PBEsol on HSE06 geometries gives the point defect Ta$_{\mathrm{i}}$ in beta-silicon nitride (charge +2, spin 3/2, about S6 symmetry, nucleus: N with 3 Si at 1.72 to 1.74 Å, 3.28 Å from the atom with the most spin, mean of 6 alike) an isotropic ¹⁴N hyperfine coupling a of 1.62 MHz, an axial ¹⁴N hyperfine coupling b (A∥ = a + 2b) of 0.48 MHz, a quadrupole coupling eQVzz/h of ¹⁴N of -2.11 MHz and a net spin on the atom (in its Voronoi cell) of 0.039 electrons.